Simulation summary

r2SCAN+rVV10 predicts that C$_{3}$H$_{9}$Cl$_{4}$SSb (C2/c, no. 15) has an electron effective mass of 2.20 mₑ.
DFT-r2SCAN predicts that CoIrSb6 (C2/m) has an electron effective mass of 0.15 mₑ.
DFT-r2SCAN predicts that Cu$_{4}$La$_{4}$O$_{4}$S$_{3}$Se (P4mm, no. 99) has an electron effective mass of 0.63 mₑ.
r2SCAN+rVV10 predicts that ordered Ca$_{3}$As$_{1.5}$P$_{0.5}$ (P2$_{1}$/c, no. 14) has an electron effective mass of 0.51 mₑ.
r2SCAN+rVV10 predicts that CrCs$_{2}$Te$_{4}$Zn$_{2}$ (C2/m, no. 12) has an electron effective mass of 1.90 mₑ.
DFT-r2SCAN gives Hg$_{2}$Zn$_{2}$O$_{2}$(SeO$_{4}$)$_{2}$·H$_{2}$O (Pbcm, no. 57) an electron effective mass of 0.38 mₑ.
DFT-r2SCAN predicts that B$_{2}$CuO$_{6}$Pb$_{2}$ (P2$_{1}$/c, no. 14) has an electron effective mass of 6.30 mₑ.
r2SCAN+rVV10 predicts that AlSiTe (R-3m, no. 166) has an electron effective mass of 0.69 mₑ.
DFT-r2SCAN predicts that Tl4HgU3O12 (Im-3m) has an electron effective mass of 6.50 mₑ.
r2SCAN+rVV10 gives Au$_{2}$CaGeSe$_{4}$ (I222, no. 23) an electron effective mass of 0.44 mₑ.
r2SCAN+rVV10 predicts that C8H18Cl4Si2 (P-1) has an electron effective mass of 1.50 mₑ.
DFT-r2SCAN predicts that AuHK (C2/m, no. 12) has an electron effective mass of 0.46 mₑ.
DFT-r2SCAN predicts that hexagonal Dy3CoGaSe7 (P6_3) has an electron effective mass of 7.40 mₑ.
r2SCAN+rVV10 predicts that Ba$_{2}$S$_{5}$ZnZr (Cmc2$_{1}$, no. 36) has an electron effective mass of 0.63 mₑ.
DFT-r2SCAN gives C$_{2}$F$_{5}$LaN$_{4}$Sr$_{3}$ (Cm, no. 8) an electron effective mass of 6.80 mₑ.
DFT-r2SCAN gives ClKO$_{3}$S (Pnma, no. 62) an electron effective mass of 1.90 mₑ.
r2SCAN+rVV10 gives BaHo$_{2}$S$_{4}$ (Pnma, no. 62) an electron effective mass of 0.50 mₑ.
r2SCAN+rVV10 predicts that Na3Sm2DySe6 (C2/m) has an electron effective mass of 0.49 mₑ.
DFT-r2SCAN gives F$_{6}$SnTl$_{2}$Zn (R-3, no. 148) an electron effective mass of 0.78 mₑ.
r2SCAN+rVV10 predicts that Br$_{6}$CsPbY (P312, no. 149) has an electron effective mass of 2.70 mₑ.
r2SCAN+rVV10 predicts that AsBa$_{2}$SbZn (P2$_{1}$/m, no. 11) has an electron effective mass of 0.44 mₑ.
r2SCAN+rVV10 gives FeIn$_{2}$Te$_{4}$ (I-4, no. 82) an electron effective mass of 1.40 mₑ.
r2SCAN+U+rVV10 predicts that AgCl$_{6}$CsMo (P312, no. 149) has an electron effective mass of 1.60 mₑ.
DFT-r2SCAN predicts that CCsO$_{3}$Tl (C2/m, no. 12) has an electron effective mass of 1.20 mₑ.
DFT-r2SCAN predicts that O$_{6}$RhRuSr$_{2}$ (R-3, no. 148) has an electron effective mass of 0.39 mₑ.
r2SCAN+rVV10 gives Cl$_{6}$LiNb (R-3, no. 148) an electron effective mass of 2.20 mₑ.
r2SCAN+rVV10 predicts that Rb3Sr2US6 (C2/m) has an electron effective mass of 6.70 mₑ.
r2SCAN+rVV10 gives AlAsBr6 (C2/m) an electron effective mass of 1.80 mₑ.
DFT-r2SCAN gives ordered Cs$_{0.5}$Rb$_{0.5}$N$_{3}$ (I422, no. 97) an electron effective mass of 1.20 mₑ.
r2SCAN+rVV10 predicts that C$_{30}$H$_{46}$ (P-1, no. 2) has an electron effective mass of 14.00 mₑ.
r2SCAN+rVV10 predicts that Hg2IBr3 (Pmm2) has an electron effective mass of 0.25 mₑ.
r2SCAN+U+rVV10 predicts that Br$_{6}$CrK$_{2}$Tl (P2$_{1}$/c, no. 14) has an electron effective mass of 19.00 mₑ.